Calculated properties

With r²SCAN on r²SCAN+rVV10 geometries, we obtain for a Cl atom (bonded to Ta; Cl-Ta 2.26 Å) of intact adsorbed TaCl5 on bare Ge(100) in the p(2×2) buckled-dimer reconstruction (at a coverage of 0.78/nm²) a ground-state QTAIM charge of Cl of -0.49 e.